Simulation summary

At the PBEsol level, zirconium solute at the Σ3[11̄0](111) symmetrical tilt grain boundary in body-centered cubic molybdenum (0.69 nm² per solute atom) (remark: only its sign in r2SCAN was checked against measurements) shows a Rice-Wang change in the work of separation per solute atom (negative if embrittling) (solute at its most stable site on either fracture surface) of -0.58 eV. According to r²SCAN, hcp Ru Σ7 (213̄0)[0001] symmetrical tilt grain boundary with Ag impurity (0.61 nm² per solute atom) (remark: only its sign was checked against measurements; the host has moments that may be an artifact) has a Rice-Wang change in the work of separation per solute atom (negative if embrittling) (solute at its most stable site on either fracture surface) of -1.09 eV and a change in the work of separation per area (solute at its most stable site on either fracture surface) of -0.29 J/m². At the PBEsol level, F at the fcc Rh Σ7 (321)[1̄11] symmetric tilt GB (0.81 nm² per solute atom) (remark: only its sign in r2SCAN was checked against measurements) shows a Rice-Wang change in the work of separation per solute atom (negative if embrittling) (solute at its most stable site on either fracture surface) of -3.17 eV. At the r²SCAN level, the Nb atom at the Mo/Ta coincidence interface with Mo(110) ∥ bcc Ta(110) (solute coverage 1 atom per 0.63 nm², 9:8 coincidence cell, 19.5° rotation, Ta strained 1.1% and 1.1%) (remark: this method missed its lab check; an idealized interface, with no sites tried inside the Ta; an atom of the conductor has entered the other material) shows a Rice-Wang change in the work of separation per solute atom (negative if embrittling) (solute on the Ta fracture surface) of 1.34 eV and a change in the work of separation per area (solute on the Ta fracture surface) of 0.34 J/m².